Calculated properties

Calculations on the Na$_{Mg}$–V$_{O}$ center in MgO (charge 0, spin 1/2, about C4v symmetry, nucleus: Na with 5 O at 2.21 to 2.22 Å, part of the defect, 4.27 Å from the atom with the most spin) with PBEsol on HSE06 geometries yield a sodium-23 electric quadrupole coupling constant eQV_zz/h of 4.13 MHz and a net unpaired spin inside the atomic Voronoi polyhedron of 0.103 electrons. With DD-PBE0 on HSE06 geometries, we obtain for the Al$_{Si}$–Na$_{i}$ center in α-quartz SiO$_2$ (P3$_2$21) (charge +1, spin 1/2, about C1 symmetry, nucleus: Na with 6 O at 2.18 to 2.55 Å, part of the defect, 3.45 Å from the atom with the most spin) (remark: HSE06, which gave the structure, may spread the hole too far) a sodium-23 electric quadrupole coupling constant eQV_zz/h of -5.37 MHz and a net unpaired spin inside the atomic Voronoi polyhedron of 0.000 electrons.